(H3O)PF6 [P-1]
functional: r²SCAN+rVV10 shifted to the HSE06 gap
index of refraction at 589 nm along a principal axis tilted 40° from a: 1.38
refractive index at 589 nm for light polarized at 40° to b: 1.40
index of refraction at 589 nm along a principal axis tilted 51° from a: 1.41

LaCeCu<sub>2</sub>O<sub>2</sub>Te<sub>2</sub> [P4mm, no. 99]
functional: r²SCAN shifted to the HSE06 gap
n(E ⊥ c) at 589 nm: 2.86
refractive index n<sub>c</sub> at 589 nm: 2.82

GdLuV2O8 [I-4m2]
functional: r²SCAN shifted to the HSE06 gap
n(E ⊥ c) at 589 nm: 2.06
refractive index n<sub>c</sub> at 589 nm: 2.23

C<sub>14</sub>H<sub>22</sub>N<sub>8</sub>O<sub>12</sub> [P-1, no. 2]
functional: r²SCAN+rVV10 shifted to the HSE06 gap
index of refraction at 589 nm along a principal axis tilted 33° from a: 1.53
index of refraction at 589 nm along a principal axis tilted 60° from a: 1.81
refractive index at 589 nm for light polarized at 38° to b: 1.83